Simulation summary

DFT (r2SCAN) predicts that SrZr2VN5 in P21/m has a formation energy of -1.46 eV per atom.
DFT (r2SCAN) gives manganese aluminum germanide (MnAlGe2) in Cmcm a shear modulus of 56 GPa and a Young's modulus of 135 GPa.
r2SCAN+rVV10 gives In2Ge2Te in I4_1/amd a shear modulus of 19 GPa and a Young's modulus of 50 GPa.
DFT (r2SCAN) gives chromium iron phosphide (CrFe2P3) in Pnma a volume of 12.1 Å³ per atom.
DFT (r2SCAN) gives titanium niobium chromium silicide (Ti2NbCr3Si3) in Amm2 a volume of 14.4 Å³ per atom.
r2SCAN+rVV10 gives Sn2GeO4 in P2/c a formation energy of -1.60 eV per atom.
r2SCAN+rVV10 gives Nb2OTe2 in I4/mmm a volume of 23.5 Å³ per atom.
DFT (r2SCAN) gives InThMo2N5 in Pm a magnetic moment of 0.00 μB per atom.